Calculated properties

compound, system, method, remark, result
HCOOH* → COOH* + H* on Ru(0001) precovered with 11.8 O/nm², slab cell with a surface area of 1.02 nm², harmonic transition-state theory on optB88-vdW//rev-vdW-DF2, the same calculation in rev-vdW-DF2 missed its lab check on clean surfaces' barriers, "log10 of the rate constant of the forward reaction in s⁻¹ at 200 °C -0.6; log10 of the rate constant of the forward reaction in s⁻¹ at 300 °C 1.5; log10 of the rate constant of the forward reaction in s⁻¹ at 400 °C 3.0; log10 of the reverse rate constant in s⁻¹ at 300 °C, per site at unit coverages 5.8; log10 of the reactive sticking probability at 300 °C, assuming no blocking by the layer -9.4"
the reaction Si2* → 2 Si* on Mo(110), -, harmonic transition-state theory on RPBE//rev-vdW-DF2, the saddle is mainly another motion than the bond's breaking, "log10 of the rate constant of the forward reaction in s⁻¹ at 200 °C 5.4; log10 of the rate constant of the forward reaction in s⁻¹ at 300 °C 6.7; log10 of the rate constant of the forward reaction in s⁻¹ at 400 °C 7.6; log10 of the reverse rate constant in s⁻¹ at 300 °C, per site at unit coverages 7.6"